Computed values

According to mBEEF, ScZrCoZn (P4mm) (remark: doubtful: it includes the strain energy of another functional's geometry) has a formation energy per atom of -0.42 eV atom⁻¹.

According to revTPSS, ZrPd2Mg (Fm-3m) has a formation energy per atom of -0.65 eV atom⁻¹.

According to SCAN, Ta₄RhAu₃ (I4/mmm) (remark: doubtful: it includes the strain energy of another functional's geometry) has a formation energy per atom of -0.28 eV atom⁻¹.

At the SevenNet-0 (machine-learned potential) level, ordered Sc₀.₅In₀.₂₅Al₀.₂₅N (Cmmm) shows a formation energy per atom of -1.18 eV atom⁻¹.

Measurements on GaS (P63/mmc) find a formation enthalpy of -194.1 kJ/mol, or -1.006 eV/atom (298 K). According to PET-OMat-S (machine-learned potential), GaS (R3m) (remark: doubtful: it includes the strain energy of another functional's geometry) has a formation energy per atom of -0.63 eV atom⁻¹.

At the MACE-MPA-0+D3(BJ) (machine-learned potential) level, Hf₂ZrS₄Se₂ (P3m1) shows a formation energy per atom of -1.58 eV atom⁻¹.

At the SCAN+rVV10 level, Ti4C3 (Cmmm) shows a formation energy per atom of -0.96 eV atom⁻¹.

According to OFR2, ZrRuIr6 (P4/mmm) has a formation energy per atom of -0.34 eV atom⁻¹.

At the BLYP level, BaAgZnAl2 (Imm2) (remark: doubtful: it includes the strain energy of another functional's geometry) shows a formation energy per atom of -0.30 eV atom⁻¹.

According to optB88-vdW, IrPd₂Al₄ (Cmmm) has a formation energy per atom of -0.82 eV atom⁻¹.

At the HSE06 hybrid DFT level, ordered Ca₂Pd₂Mg₀.₅Zn₀.₅ (C2/m) shows a formation energy per atom of -0.76 eV atom⁻¹.

At the HSE06 hybrid DFT level, Ag₃BiTe₄ (I4/mmm) shows a formation energy per atom of -0.05 eV atom⁻¹.

According to DFT (PBEsol), ordered Cs₀.₇₅Rb₀.₂₅HSe (P1) has a formation energy per atom of -0.71 eV atom⁻¹.

At the SCAN level, BeCu₂Br₄ (I4̄2m) (remark: doubtful: it includes the strain energy of another functional's geometry) shows a formation energy per atom of -0.78 eV atom⁻¹.

At the DFT (PBEsol) level, ordered GaAs₀.₄Sb₀.₆ (I4̄m2) shows a formation energy per atom of -0.17 eV atom⁻¹.

According to PET-MAD-S 1.6 (machine-learned potential), MgTiCuZn (F4̄3m) has a formation energy per atom of -0.14 eV atom⁻¹.

According to MACE-MPA-0+D3(BJ) (machine-learned potential), SrLa₂TiO₆ (C2/m) has a formation energy per atom of -3.42 eV atom⁻¹.

At the PET-OMAD-S (machine-learned potential) level, Cu₃BiTe₄ (C2/m) shows a formation energy per atom of 0.02 eV atom⁻¹.

According to RPA@r2SCAN, CuAg (P6̄m2) has a formation energy per atom of 0.10 eV atom⁻¹.

At the r2SCAN+D3(BJ) level, Hg₃SbAs₂P₃ (P31m) shows a formation energy per atom of 0.09 eV atom⁻¹.

According to DFT (PBEsol), GaIn₄As₃Bi₂ (R3m) has a formation energy per atom of -0.07 eV atom⁻¹.

At the DFT (PBEsol) level, BaAlSb2O8 (P-3m1) shows a formation energy per atom of -1.69 eV atom⁻¹.

According to SCAN+rVV10, ordered Ta₀.₂₅Nb₀.₇₅Mo (Pmmm) has a formation energy per atom of -0.16 eV atom⁻¹.

At the MACE-MPA-0 (machine-learned potential) level, ScNbO₄ (C2/m) shows a formation energy per atom of -3.19 eV atom⁻¹.